Q: What does rev-vdW-DF2 give for the (101) surface of Sc2HfRu3 (P4/mmm) (12.1 Å film) (remark: doubtful: it includes the strain energy of another functional's geometry)?
A: The surface energy σ is 2.6 J/m^2.

Task: estimate the DFT (PBEsol) result for Se substituting for S in a sheet of ZrS2 (2.08% Se).
Answer: computed widest gap in the density of states around E_F 0.999 eV and computed gap between the highest occupied and lowest unoccupied levels 0.999 eV

Q: What does AM05 give for monoclinic O6SbSr2Y (P2_1/c)?
A: The computed widest gap in the density of states around E_F is 4.095 eV and the computed gap between the highest occupied and lowest unoccupied levels is 4.095 eV.

Task: estimate the rVV10 result for a sheet of PoHgSe2 (C2/m) (2 layers).
Answer: computed VBM–CBM gap 0.5 eV

Q: What does r2SCAN meta-GGA give for the (110) surface of tetragonal HgSe2Zn (I-42d) (8.3 Å thick layer)?
A: The computed VBM–CBM gap is 1.4 eV.

Task: estimate the HSE12s result for Ge substituting for In in a sheet of InS (1 in 18).
Answer: IP 4.7 eV

Task: estimate the r2SCAN meta-GGA result for monoclinic CdSe5Sn5Te (Cm).
Answer: electron band mass 0.20 m₀

Task: estimate the r2SCAN meta-GGA result for the (010) surface of monoclinic AlAs4BGa2 (Cm) (7.7 Å thick layer).
Answer: IP 5.3 eV